DFT results

crystal  case  functional  remark  ¹⁷O isotropic hyperfine coupling constant [MHz]  A_dip(¹⁷O) (A∥ = A_iso + 2A_dip) [MHz]
β-Ga₂O₃  point defect Bi(Ga), charge +1, spin 1/2, on the Ga site with 6 O at a mean 2.00 Å, about Cs symmetry, nucleus: O with 3 Ga at 1.89 to 2.12 Å and 1 Bi at 2.25 Å, 2.25 Å from the atom with the most spin, mean of 2 alike  r²SCAN on HSE06 geometries  in a test radical the isotropic part was over 25% off the all-electron value  -49.6  -15.2